Simulation summary

r²SCAN+rVV10 gives the band of the C-C stretch of CH3 bonded to C (mixed with the rock of CH3 bonded to C; the lower in wavenumber of 2 such; 3 modes per cell) at the reacting site after the step O-H* + Hf(OEt)4 → O-Hf(OEt)3* + EtOH on hydroxylated (101) face of α-cristobalite SiO2 with 4.9 OH nm⁻² present as single silanols (computational cell 1.6 nm² in area) (remark: such values missed their lab check in r2SCAN+rVV10; the product may have lower forms) a min. harmonic freq. in the band of 915 cm-1 and a harmonic wavenumber of the highest mode in the band of 934 cm-1.